Calculated properties

Th [Fm-3m]
functional: DFT (r2SCAN)
enthalpy of formation: 0.0 eV per atom